First-principles data

La-Au compound La₂Au₃ (I4/mmm, tetragonal), In_Au defect (next to 6 Au and 8 La), 1 of 15 replaced
functional: r²SCAN
lattice constant a: 3.889 Å
lattice parameter c: 16.87 Å
⟨d_NN⟩ (dopant site, 14-fold coordination): 3.495 Å
ΔV/V (per-atom volumes): 1.415 %

manganese silicide Mn₅Si₃ (P6₃/mcm, hexagonal)
functional: r²SCAN
lattice constant a: 6.676 Å
lattice parameter c: 4.527 Å
measured: a = 6.898, c = 4.802 Å (hexagonal D8_8)

W4Se3Te5 (P3m1), I substituting for Te (site 3 of 5), 1 in 15
functional: r2SCAN+rVV10
lattice constant a: 3.449 Å
lattice parameter c: 27.56 Å
⟨d_NN⟩ (dopant site, 3-fold coordination): 2.767 Å
ΔV/V (per-atom volumes): 0.031 %

Ti4Co7Si6 (Im-3m)
functional: r²SCAN
lattice constant a: 7.432 Å

Ag-In-Bi compound AgInBi (Immm, orthorhombic)
functional: r²SCAN
lattice constant a: 4.236 Å
b: 5.956 Å
lattice parameter c: 11.89 Å
calculated density: 9.554 g cm⁻³
average nearest-neighbor distance: 2.913 Å
closest atom–atom distance: 2.884 Å

Ra2ZrSnO6 (Fm-3m), Rb substituting for Ra, 1 in 8
functional: r²SCAN
lattice constant a: 8.414 Å
⟨d_NN⟩ (dopant site, 12-fold coordination): 3.013 Å
ΔV/V (per-atom volumes): -0.192 %

NaCl-type scandium monosulfide, La_Sc defect, 1 of 16 replaced
functional: r²SCAN
lattice constant a: 5.262 Å
⟨d_NN⟩ (dopant site, 6-fold coordination): 2.769 Å
ΔV/V (per-atom volumes): 3.064 %

cobalt zinc antimonide CoZnSb (F4̄3m, cubic), Pb_Sb defect, 1 of 8 replaced
functional: r²SCAN
lattice constant a: 5.865 Å
⟨d_NN⟩ (dopant site, 4-fold coordination): 2.623 Å
ΔV/V (per-atom volumes): 0.973 %

L12-ordered CrPt₃, Al_Pt defect, 1 of 24 replaced
functional: GGA-PBEsol
lattice constant a: 3.861 Å
⟨d_NN⟩ (dopant site, 12-fold coordination): 2.707 Å
ΔV/V (per-atom volumes): -0.074 %

D03-ordered triiron aluminide, Ni_Al defect, 1 of 8 replaced
functional: r²SCAN
lattice constant a: 5.781 Å
⟨d_NN⟩ (dopant site, 8-fold coordination): 2.429 Å
ΔV/V (per-atom volumes): -0.083 %

Cs₂SnCl₂At₂ (I4/mmm, tetragonal)
functional: HSE06
lattice constant a: 5.677 Å
lattice parameter c: 19.64 Å

Cu2CdSiS2Te2 (C2), Cl substituting for Te, 1 in 8
functional: r²SCAN
lattice constant a: 12.07 Å
b: 5.861 Å
lattice parameter c: 5.920 Å
⟨d_NN⟩ (dopant site, 4-fold coordination): 3.042 Å
ΔV/V (per-atom volumes): 0.919 %

WSSe (Pmma, orthorhombic)
functional: r2SCAN+D3(BJ)
lattice constant a: 12.79 Å
b: 3.232 Å
lattice parameter c: 5.591 Å

Fe-Co-Ni compound Fe₃Co₂Ni₂ (R3m, rhombohedral)
functional: r²SCAN
lattice constant a: 2.494 Å
lattice parameter c: 43.70 Å
calculated density: 8.524 g cm⁻³
average nearest-neighbor distance: 2.491 Å
closest atom–atom distance: 2.488 Å

ReSSe (I-4m2), Br substituting for S, 1 in 8
functional: r²SCAN
lattice constant a: 6.883 Å
lattice parameter c: 9.740 Å
⟨d_NN⟩ (dopant site, 3-fold coordination): 2.542 Å
ΔV/V (per-atom volumes): 1.009 %

In₃Se₂S (P3m1, trigonal), P_Se defect (site 1 of 4), 1 of 12 replaced
functional: r2SCAN+D3(BJ)
lattice constant a: 3.991 Å
lattice parameter c: 24.57 Å
⟨d_NN⟩ (dopant site, 3-fold coordination): 2.494 Å
ΔV/V (per-atom volumes): -0.645 %